According to r²SCAN, an O atom (neighbours Ga at 1.84 Å (which has 3 O), Ga at 1.88 Å (4 O), Zn at 2.17 Å (5 O); 2.23 Å from the defect) at an O vacancy with one H 3.6 Å away (charge 0; as H on metal; the missing O was bonded to 1 In, 2 Ga and 1 Zn; the metals nearest to the vacant site are Ga at 1.8 Å, Zn at 2.7 Å, Ga at 3.0 Å, Ga at 3.4 Å and Ga at 3.7 Å) in low-density amorphous structure of InGaZnO<sub>4</sub> at 4.75 grams per cubic centimetre (remark: not checked against measurements; a learned potential made the glass; this form is never the stable one in HSE06) has a ¹⁷O a<sub>iso</sub> of -94.0 MHz, a smallest-magnitude principal component of the oxygen-17 hyperfine interaction of -76.0 MHz, an intermediate-magnitude principal component of the oxygen-17 hyperfine interaction of -77.0 MHz and an oxygen-17 principal hyperfine parameter A of largest magnitude of -129 MHz.